formula; space group; method; remark; result
C1 La4 S1 Se2; P2/m; r2SCAN+rVV10; -; "C-site Vzz 0.15 ×10²¹ V/m²; (Vxx − Vyy)/Vzz at the C site 0.82; S-site Vzz -0.39 ×10²¹ V/m²; (Vxx − Vyy)/Vzz at the S site 0.24; abs(CQ) for S 0.657 MHz; highest S NQR frequency 0.332 MHz"
PdS6I2; P-1; r2SCAN+rVV10 shifted to the HSE06 gap; -; "principal refractive index at 589 nm (14° from a) 2.68; principal refractive index at 589 nm (54° from b) 3.24; refractive index at 589 nm at 23° to the c axis 3.41"
Al1 Au1 Ca1 In1; Cmc2₁; r²SCAN; -; "Al 3p electron count per atom (filled states) 2.5; occupied Al 3p band center relative to the Fermi level -2.96 eV"
SrSc2O4; Pnma; r²SCAN; -; "conduction-band effective mass along b 0.54 m_0; electron mass parallel to the c-axis 1.1 m_0; electron m* (∥ a) 1.7 m_0"
TlErCdCl6; P-31c; r2SCAN+rVV10 shifted to the HSE06 gap; 4f levels left out; "direct absorption edge (α = 1 μm⁻¹) 5.00 eV; computed absorption edge offset above Eg 0.29 eV; direct absorption edge (α = 10 μm⁻¹) 5.79 eV; optical absorption coefficient for vertical transitions at a wavelength of 589 nm 0.00 per μm; maximum theoretical PV efficiency for a 0.5-micrometer-thick absorber (direct absorption only) 0.0 %"
cobalt distannide; Cmce; r²SCAN; -; magnetic moment per atom 0.00 μB/atom
Au1 F6 P1; Fm3̄m; r²SCAN; -; computed bandgap energy 1.88 eV
CrSeS; P63mc; r²SCAN; -; Weiss constant θ -1040 K
K4 O12 Pa1 Pu3; I4/mmm; r²SCAN; -; "E_above_hull 40 meV atom⁻¹; cohesive energy per atom 5.59 eV atom⁻¹; density ρ 6.89 g/cc; energy of formation including the spin-orbit interaction -2.959 eV atom⁻¹"
Ag1 Ca2 Pd3; P6₃/mmc; r²SCAN; -; "Ca 3d contribution to N(EF) in states per eV per Ca atom 0.27; Pd 4d contribution to N(EF) in states per eV per Pd atom 0.23; Ag 4d contribution to N(EF) in states per eV per Ag atom 0.059"
Ca2Ru5B4; Fmmm; r²SCAN; -; "dNN(Ru–B) 2.09 Å; dNN(Ca–B) 2.96 Å"
C1 Hf3 P1; Cmcm; r²SCAN; metallic, and in good metals electrons carry most of the heat; "B/G ratio 1.58; longitudinal speed of sound 5.23 km/s; transverse speed of sound 3.07 km/s; mean sound velocity vm 3.40 km/s; Debye temperature (ΘD) 403 K; amorphous limit of the lattice thermal conductivity 1.0 W/m-K"
Pt3 Rh1 Sc2 Si4; P4̄m2; r²SCAN; -; "unscreened Drude plasma frequency ħω_p 4.38 eV; minimum unscreened plasma energy over polarizations 4.29 eV; lowest plasmon energy 19.48 eV; solar absorptance αs (opaque) 47 %; fraction of daylight transmitted by a 10-nm-thick film 28 %; hyperbolic bandwidth 0.00 eV"
Ga1 La3; P2₁/m; r²SCAN; -; "hyperbolic bandwidth 0.00 eV; average interband contribution to Im(ε) in the 800–2500 nm range 53"
CaAuSn2; Cmcm; r²SCAN; -; DOS at the Fermi level 0.28 per eV per atom
Gd₃Fe₄CmO₁₂; Pm; HSE; -; "computed direct band gap 3.64 eV; computed band gap with SOC 3.16 eV"
CaPbSe2; P4/mmm; r2SCAN+rVV10; -; "dNN(Ca–Se) 3.02 Å; dNN(Pb–Se) 3.02 Å"
C3 Hf1 Zr2; C2/m; r²SCAN; -; "Hf-site Vzz 0.14 ×10²¹ V/m²; (Vxx − Vyy)/Vzz at the Hf site 0.01; abs(CQ) for Hf 11.1 MHz; highest Hf NQR frequency 2.38 MHz"
Ti3Pd2Pt3; Immm; r²SCAN; -; "elastic stiffness constant C44 49.0 GPa; elastic stiffness constant C55 98.8 GPa; elastic stiffness constant C66 105 GPa"
Co1 Rh3 Zr4; Pm; r²SCAN; -; elastic stiffness constant C46 0.8 GPa
hollandite KIr₄O₈; I4/m; r²SCAN; -; "imaginary part of the dielectric constant due to interband transitions at 3 eV 1.3; imaginary part of the dielectric constant due to interband transitions at 5 eV 5.3"
ScMg2Zn3; P4/mmm; r²SCAN; -; "Sc 3d contribution to N(EF) in states per eV per Sc atom 1.07; Zn 3d contribution to N(EF) in states per eV per Zn atom 0.008"
Mo5 Nb2 V5; C2/m; r²SCAN; -; "plasma frequency 5.20 eV; root-mean-square Fermi velocity 4.48 ×10⁵ m/s; electrical resistivity times electron MFP 9.18 ×10⁻¹⁶ Ω m²; smallest principal plasma frequency 4.83 eV; ωp,max 5.75 eV; resistivity × MFP along the best axis 7.76 ×10⁻¹⁶ Ω m²"
Ag1 O7 Si2 Zr1; C2; r2SCAN shifted to the HSE06 gap; -; "long-wavelength refractive index 2.02; electronic dielectric constant 4.09; n(589 nm) 2.65; long-wavelength birefringence 0.306; 589 nm birefringence 0.806; direct absorption edge (α = 1 μm⁻¹) 2.18 eV"